Simulation summary

With r2SCAN meta-GGA, we obtain for He bound to the N vacancy in cubic zirconium nitride in Fm-3m (He adjacent to 3 Zr and 3 N) a smallest ħω of the three localized He modes in a rigid host lattice of 48 meV, a He LVM energy (middle of 3 modes, fixed host) of 78 meV and an energy of the highest of the three local vibrational modes of He in a frozen host lattice of 78 meV.